formula  symmetry  theory  mass per unit volume [g cm⁻³]  energy relative to the most stable decomposition products [meV per atom]  E_coh [eV per atom]
Zn(IO3)Cl  R3  r2SCAN+rVV10  3.49  96  2.95
Cd2ZnTe3  Cc  r2SCAN+rVV10  5.77  4  2.49